Simulation summary

Compound; Symmetry; Method; Result
K3Y(AsO4)2; P-3m1; r2SCAN; "number of electrons in occupied 4p states per As atom 1.2; mean energy of the filled arsenic 4p states measured from the valence band edge -4.31 eV; number of electrons in occupied 2p states per O atom 5.0; mean energy of the filled oxygen 2p states measured from the valence band edge -1.95 eV"
PbPd2Pa2S6; P-1; r2SCAN; "number of electrons in occupied 5f states per Pa atom 1.7; mean energy of the filled protactinium 5f states measured from the valence band edge -1.61 eV; number of electrons in occupied 3p states per S atom 4.4; mean energy of the filled sulfur 3p states measured from the valence band edge -3.27 eV"
SrCaPdSi3; #69; r2SCAN; "number of electrons in occupied 4d states per Pd atom 9.5; DOS-weighted average of E − E_F over occupied Pd 4d states -3.24 eV; number of electrons in occupied 3p states per Si atom 3.3; DOS-weighted average of E − E_F over occupied Si 3p states -2.74 eV"
LaMgReO6; #149; r2SCAN; "number of electrons in occupied 5d states per La atom 1.0; mean energy of the filled lanthanum 5d states measured from the valence band edge -2.61 eV; number of electrons in occupied 4f states per La atom 0.2; mean energy of the filled lanthanum 4f states measured from the valence band edge -1.40 eV; number of electrons in occupied 5d states per Re atom 3.7; mean energy of the filled rhenium 5d states measured from the valence band edge -4.73 eV"
Ti4Ta2In3C3; #15; r2SCAN; "number of electrons in occupied 3d states per Ti atom 2.8; DOS-weighted average of E − E_F over occupied Ti 3d states -2.49 eV; number of electrons in occupied 5d states per Ta atom 3.9; DOS-weighted average of E − E_F over occupied Ta 5d states -3.29 eV; number of electrons in occupied 5s states per In atom 1.1; DOS-weighted average of E − E_F over occupied In 5s states -5.84 eV"
LaMgAl; P63/mmc; r2SCAN; "number of electrons in occupied 5d states per La atom 2.8; DOS-weighted average of E − E_F over occupied La 5d states -1.53 eV; number of electrons in occupied 4f states per La atom 0.1; DOS-weighted average of E − E_F over occupied La 4f states -0.84 eV; number of electrons in occupied 3p states per Al atom 2.5; DOS-weighted average of E − E_F over occupied Al 3p states -1.37 eV"
LaAuOS; P21; r2SCAN; "number of electrons in occupied 2p states per O atom 4.7; mean energy of the filled oxygen 2p states measured from the valence band edge -3.06 eV; number of electrons in occupied 3p states per S atom 4.7; mean energy of the filled sulfur 3p states measured from the valence band edge -2.49 eV"
C2H12Cl2N8O10Sr; #2; r2SCAN+rVV10; "number of electrons in occupied 2p states per C atom 1.6; mean energy of the filled carbon 2p states measured from the valence band edge -5.85 eV; number of electrons in occupied 2p states per O atom 4.7; mean energy of the filled oxygen 2p states measured from the valence band edge -3.35 eV; number of electrons in occupied 2p states per N atom 3.8; mean energy of the filled nitrogen 2p states measured from the valence band edge -4.68 eV"
InGaMoO6; P42nm; r2SCAN; "number of electrons in occupied 4p states per Ga atom 0.7; mean energy of the filled gallium 4p states measured from the valence band edge -4.21 eV; number of electrons in occupied 4d states per Mo atom 3.3; mean energy of the filled molybdenum 4d states measured from the valence band edge -4.59 eV; number of electrons in occupied 2p states per O atom 4.8; mean energy of the filled oxygen 2p states measured from the valence band edge -2.68 eV"
Hf3CSe3; #11; r2SCAN; "number of electrons in occupied 5d states per Hf atom 2.9; number of electrons in occupied 2p states per C atom 3.4; DOS-weighted average of E − E_F over occupied C 2p states -3.93 eV; number of electrons in occupied 4p states per Se atom 4.5; DOS-weighted average of E − E_F over occupied Se 4p states -3.66 eV"
Na6U2Mo4O21; #2; r2SCAN; "number of electrons in occupied 6d states per U atom 1.7; mean energy of the filled uranium 6d states measured from the valence band edge -3.35 eV; number of electrons in occupied 5f states per U atom 2.5; mean energy of the filled uranium 5f states measured from the valence band edge -1.78 eV; number of electrons in occupied 4d states per Mo atom 3.4; mean energy of the filled molybdenum 4d states measured from the valence band edge -3.84 eV"
Ba3RuO6; #14; r2SCAN; "number of electrons in occupied 5p states per Ba atom 5.8; mean energy of the filled barium 5p states measured from the valence band edge -11.36 eV; number of electrons in occupied 4d states per Ru atom 5.4; mean energy of the filled ruthenium 4d states measured from the valence band edge -4.64 eV; number of electrons in occupied 2p states per O atom 5.1; mean energy of the filled oxygen 2p states measured from the valence band edge -2.32 eV"
C4H6N6O6; P-1; r2SCAN+rVV10; "number of electrons in occupied 2p states per C atom 2.4; mean energy of the filled carbon 2p states measured from the valence band edge -5.04 eV; number of electrons in occupied 1s states per H atom 0.4; mean energy of the filled hydrogen 1s states measured from the valence band edge -7.02 eV; number of electrons in occupied 2p states per O atom 4.6; mean energy of the filled oxygen 2p states measured from the valence band edge -3.29 eV"
K2HgZn2H6; #2; r2SCAN; "number of electrons in occupied 3p states per K atom 6.0; mean energy of the filled potassium 3p states measured from the valence band edge -12.82 eV; number of electrons in occupied 5d states per Hg atom 10; mean energy of the filled mercury 5d states measured from the valence band edge -5.03 eV; number of electrons in occupied 3d states per Zn atom 10; mean energy of the filled zinc 3d states measured from the valence band edge -5.38 eV"
Mg2V4O9; #15; r2SCAN+U; "number of electrons in occupied 3d states per V atom 3.0; DOS-weighted average of E − E_F over occupied V 3d states -3.47 eV; number of electrons in occupied 2p states per O atom 5.1; DOS-weighted average of E − E_F over occupied O 2p states -4.66 eV"
VRhPt2; #123; r2SCAN; "number of electrons in occupied 3d states per V atom 3.7; DOS-weighted average of E − E_F over occupied V 3d states -2.34 eV; number of electrons in occupied 4d states per Rh atom 8.3; DOS-weighted average of E − E_F over occupied Rh 4d states -3.02 eV; number of electrons in occupied 5d states per Pt atom 8.9; DOS-weighted average of E − E_F over occupied Pt 5d states -4.10 eV"
HfAgZn; #187; r2SCAN; "number of electrons in occupied 5d states per Hf atom 3.4; DOS-weighted average of E − E_F over occupied Hf 5d states -2.11 eV; number of electrons in occupied 4d states per Ag atom 9.7; DOS-weighted average of E − E_F over occupied Ag 4d states -5.51 eV; number of electrons in occupied 3d states per Zn atom 9.9; DOS-weighted average of E − E_F over occupied Zn 3d states -7.48 eV"
Sc3PtAuIn3; #174; r2SCAN; "number of electrons in occupied 5s states per In atom 1.2; DOS-weighted average of E − E_F over occupied In 5s states -5.86 eV; number of electrons in occupied 5p states per In atom 2.4; DOS-weighted average of E − E_F over occupied In 5p states -2.83 eV"
Mn5Ga2Al; #139; r2SCAN; "number of electrons in occupied 3p states per Al atom 2.8; DOS-weighted average of E − E_F over occupied Al 3p states -3.31 eV"
LaGa3; #194; r2SCAN; "number of electrons in occupied 5d states per La atom 2.3; DOS-weighted average of E − E_F over occupied La 5d states -2.16 eV; number of electrons in occupied 4f states per La atom 0.1; DOS-weighted average of E − E_F over occupied La 4f states -1.44 eV; number of electrons in occupied 4s states per Ga atom 1.1; DOS-weighted average of E − E_F over occupied Ga 4s states -5.82 eV"
Au2Zn; #139; r2SCAN; "number of electrons in occupied 5d states per Au atom 9.8; DOS-weighted average of E − E_F over occupied Au 5d states -4.77 eV; number of electrons in occupied 3d states per Zn atom 10; DOS-weighted average of E − E_F over occupied Zn 3d states -7.88 eV"
Sm2NiGa9Ge2; #129; r2SCAN; "number of electrons in occupied 5d states per Sm atom 2.3; DOS-weighted average of E − E_F over occupied Sm 5d states -2.89 eV; number of electrons in occupied 3d states per Ni atom 8.9; DOS-weighted average of E − E_F over occupied Ni 3d states -2.35 eV; number of electrons in occupied 4s states per Ga atom 1.1; DOS-weighted average of E − E_F over occupied Ga 4s states -6.70 eV"
Ca4LaO(BO3)3; #8; r2SCAN; "number of electrons in occupied 2p states per O atom 5.1; mean energy of the filled oxygen 2p states measured from the valence band edge -2.32 eV"
Fr3Rb2AuSb2; #166; r2SCAN+rVV10; "number of electrons in occupied 4p states per Rb atom 6.0; mean energy of the filled rubidium 4p states measured from the valence band edge -12.31 eV; number of electrons in occupied 5d states per Au atom 9.8; mean energy of the filled gold 5d states measured from the valence band edge -3.67 eV; number of electrons in occupied 5s states per Sb atom 1.8; mean energy of the filled antimony 5s states measured from the valence band edge -7.94 eV"
AgGa3Al; #186; r2SCAN; "number of electrons in occupied 4d states per Ag atom 9.8; DOS-weighted average of E − E_F over occupied Ag 4d states -5.38 eV; number of electrons in occupied 4s states per Ga atom 1.2; DOS-weighted average of E − E_F over occupied Ga 4s states -5.55 eV; number of electrons in occupied 4p states per Ga atom 2.0; DOS-weighted average of E − E_F over occupied Ga 4p states -4.36 eV"
La2Rh4CuSb3; #115; r2SCAN; "number of electrons in occupied 3d states per Cu atom 9.7; DOS-weighted average of E − E_F over occupied Cu 3d states -2.59 eV; number of electrons in occupied 5s states per Sb atom 1.5; DOS-weighted average of E − E_F over occupied Sb 5s states -10.28 eV; number of electrons in occupied 5p states per Sb atom 3.3; DOS-weighted average of E − E_F over occupied Sb 5p states -3.82 eV"
Sc5Ru2; C2/c; r2SCAN; "number of electrons in occupied 3d states per Sc atom 1.8; DOS-weighted average of E − E_F over occupied Sc 3d states -1.81 eV; number of electrons in occupied 4d states per Ru atom 7.7; DOS-weighted average of E − E_F over occupied Ru 4d states -2.34 eV"
Ba2Ge3; #63; r2SCAN; "number of electrons in occupied 5p states per Ba atom 6.0; DOS-weighted average of E − E_F over occupied Ba 5p states -13.91 eV; number of electrons in occupied 4s states per Ge atom 1.5; DOS-weighted average of E − E_F over occupied Ge 4s states -8.44 eV; number of electrons in occupied 4p states per Ge atom 3.3; DOS-weighted average of E − E_F over occupied Ge 4p states -2.67 eV"
C5H8Cl3MnNO; #14; r2SCAN+rVV10; "number of electrons in occupied 2p states per N atom 2.8; mean energy of the filled nitrogen 2p states measured from the valence band edge -7.33 eV; number of electrons in occupied 1s states per H atom 0.5; mean energy of the filled hydrogen 1s states measured from the valence band edge -7.23 eV; number of electrons in occupied 3d states per Mn atom 5.2; mean energy of the filled manganese 3d states measured from the valence band edge -1.95 eV"
Ni2VSe3; #11; r2SCAN+rVV10; "number of electrons in occupied 3d states per Ni atom 8.8; DOS-weighted average of E − E_F over occupied Ni 3d states -2.13 eV; number of electrons in occupied 3d states per V atom 3.9; DOS-weighted average of E − E_F over occupied V 3d states -2.23 eV; number of electrons in occupied 4p states per Se atom 4.5; DOS-weighted average of E − E_F over occupied Se 4p states -3.91 eV"
Ca2MgGa2; #12; r2SCAN; "number of electrons in occupied 4s states per Ga atom 1.5; DOS-weighted average of E − E_F over occupied Ga 4s states -5.97 eV; number of electrons in occupied 4p states per Ga atom 3.2; DOS-weighted average of E − E_F over occupied Ga 4p states -1.54 eV"
ErRuGa3; #221; r2SCAN; "number of electrons in occupied 5d states per Er atom 2.3; DOS-weighted average of E − E_F over occupied Er 5d states -2.81 eV; number of electrons in occupied 4d states per Ru atom 7.4; DOS-weighted average of E − E_F over occupied Ru 4d states -2.15 eV; number of electrons in occupied 4s states per Ga atom 1.0; DOS-weighted average of E − E_F over occupied Ga 4s states -6.71 eV"